Computed values

Within PBE0@PBE, a nanosheet of PbZnTe2 (strained +1% along both in-plane axes) is found to have a valence band maximum below the vacuum level of 6.14 eV.
WMo2 in P-3m1, #164 (-0.5% equibiaxial strain in (0001)) was studied in DFT-PBEsol (remark: without LO-TO splitting), where its top zone-centre optical mode equals 245 cm^-1.
FeSi in P6/mmm, #191 was studied in DFT-PBE, where its electronic density of states near the Fermi level (within about 0.2 eV) equals 0.693 states/eV per atom, its spin polarization near E_F equals -60.69 %, its max. atomic spin moment m_s equals 1.243 μ_B and its energy relative to the P213 phase equals 196.9 meV atom⁻¹.
WMoS3Te in P3m1 (-1.5% biaxial strain in the (0001) plane) was studied in PBE+D3(BJ), where its lattice parameter along the a axis equals 3.182 Å, its unit-cell edge length c equals 12.59 Å, its mass per unit volume equals 7.578 g cm⁻³, its mean distance to the closest neighbouring atom equals 2.452 Å, its distance from molybdenum to the closest atom in its first coordination shell equals 2.386 Å and its longest Mo bond length in the first coordination shell equals 2.699 Å.